Simulation summary

According to DD-PBE0 on HSE06 geometries, Pt on Al's site in alpha-Al2O3 (R-3c) (charge -2, spin 1/2, about C1 symmetry, nucleus: O with 3 Al at 1.81 to 1.84 Å and 1 Pt at 2.01 Å, 2.01 Å from the atom with the most spin) (remark: this charge is never the stable one) has an isotropic hyperfine parameter a for ¹⁷O of -7.58 MHz, a ¹⁷O anisotropic HFCC A_aniso (A∥ = A_iso + 2A_aniso) of -7.17 MHz, a ¹⁷O CQ of 1.75 MHz and a N↑ − N↓ in the atom's Voronoi cell of 0.045 electrons. At the PBEsol on HSE06 geometries level, a W atom occupying a Hf lattice site paired with a La atom occupying a Hf lattice site in monoclinic hafnium dioxide (charge -1, spin 1, about C1 symmetry, nucleus: O with 2 Hf at 2.05 to 2.09 Å and 1 W at 2.08 Å, 2.08 Å from the atom with the most spin) shows an isotropic hyperfine parameter a for ¹⁷O of 2.94 MHz, a ¹⁷O anisotropic HFCC A_aniso (A∥ = A_iso + 2A_aniso) of -2.48 MHz, a ¹⁷O CQ of -2.87 MHz and a N↑ − N↓ in the atom's Voronoi cell of 0.085 electrons. According to DD-PBE0 on HSE06 geometries, Na at an interstitial site paired with a Sn atom occupying a Si lattice site in α-quartz silicon dioxide (charge 0, spin 1/2, about C1 symmetry, nucleus: O with 1 Si at 1.59 Å and 1 Sn at 1.99 Å, 1.99 Å from the atom with the most spin) has an isotropic hyperfine parameter a for ¹⁷O of -106 MHz, a ¹⁷O anisotropic HFCC A_aniso (A∥ = A_iso + 2A_aniso) of -27.3 MHz, a ¹⁷O CQ of 4.12 MHz and a N↑ − N↓ in the atom's Voronoi cell of 0.161 electrons. At the r2SCAN on HSE06 geometries level, a Cd atom occupying a Ga lattice site in monoclinic gallia (charge +1, spin 1, on the Ga site with 6 O at a mean 2.00 Å, about Cs symmetry, nucleus: O with 3 Ga at 1.89 to 2.13 Å and 1 Cd at 2.13 Å, 2.99 Å from the atom with the most spin) (remark: in a test radical the isotropic part was over 25% off the all-electron value) shows an isotropic hyperfine parameter a for ¹⁷O of -20.4 MHz and a ¹⁷O anisotropic HFCC A_aniso (A∥ = A_iso + 2A_aniso) of -20.4 MHz. According to PBEsol on HSE06 geometries, an Y atom occupying a Zr lattice site paired with a Ta atom occupying a Hf lattice site in hafnium zirconate (No. 7) (polar orthorhombic phase, Hf and Zr in alternate (001) planes, charge +1, spin 1/2, about C1 symmetry, nucleus: O with 2 Hf at 2.09 to 2.13 Å, 1 Zr at 2.20 Å and 1 Y at 3.02 Å, 2.7 Å from the atom with the most spin) (remark: a lower, rearranged state exists) has an isotropic hyperfine parameter a for ¹⁷O of -6.01 MHz, a ¹⁷O anisotropic HFCC A_aniso (A∥ = A_iso + 2A_aniso) of -12.6 MHz, a ¹⁷O CQ of 0.90 MHz and a N↑ − N↓ in the atom's Voronoi cell of 0.080 electrons. At the DFT-HSE06 level, a Zn atom occupying a Hf lattice site in hafnon (hafnium orthosilicate) (charge -1, spin 1/2, about Cs symmetry, nucleus: O with 1 Si at 1.63 Å and 2 Hf at 2.12 to 2.30 Å, 2.64 Å from the atom with the most spin, mean of 2 alike) (remark: this charge is never the stable one) shows an isotropic hyperfine parameter a for ¹⁷O of -6.26 MHz, a ¹⁷O anisotropic HFCC A_aniso (A∥ = A_iso + 2A_aniso) of -7.88 MHz, a ¹⁷O CQ of -2.60 MHz, an EFG asymmetry parameter η of 0.80, a N↑ − N↓ in the atom's Voronoi cell of 0.043 electrons and a net s-electron spin within the atom's projector augmented-wave sphere of 0.001 electrons. At the PBEsol on HSE06 geometries level, N on O's site next to Y on Zr's site in monoclinic ZrO2 (P21/c) (charge +1, spin 1/2, on the O site with 3 Zr at a mean 2.09 Å, about C1 symmetry, nucleus: O with 3 Zr at 2.07 to 2.12 Å, 2.71 Å from the atom with the most spin) shows an isotropic hyperfine parameter a for ¹⁷O of -8.38 MHz, a ¹⁷O anisotropic HFCC A_aniso (A∥ = A_iso + 2A_aniso) of -5.91 MHz, a ¹⁷O CQ of -0.84 MHz and a N↑ − N↓ in the atom's Voronoi cell of 0.037 electrons. According to DD-PBE0 on HSE06 geometries, Al on Ge's site next to N on O's site in rutile GeO2 (P42/mnm) (charge +1, spin 1/2, about C1 symmetry, nucleus: O with 3 Ge at 1.88 to 1.92 Å, 2.98 Å from the atom with the most spin) (remark: this charge is never the stable one) has an isotropic hyperfine parameter a for ¹⁷O of -2.13 MHz, a ¹⁷O anisotropic HFCC A_aniso (A∥ = A_iso + 2A_aniso) of -1.71 MHz, a ¹⁷O CQ of 7.99 MHz and a N↑ − N↓ in the atom's Voronoi cell of 0.009 electrons.